At the AM05 level, the (001) Fe$_{4}$Co surface [I4/mmm] (14.3 Å film) shows a work function of 3.46 eV. According to PBE, a sheet of Pb$_{3}$Si$_{2}$C$_{3}$ has a lattice constant a of 3.283 Å and a height between the outermost atoms of 12.02 Å. At the rev-vdW-DF2 level, a sheet of Pt$_{3}$Te$_{2}$Se$_{4}$ shows an ionization energy of 5.29 eV. According to PBE, ordered SnS$_{1.5}$Te$_{0.5}$ [Ima2] has a lattice constant a of 7.887 Å, a lattice constant b of 10.78 Å and a lattice constant c of 7.574 Å.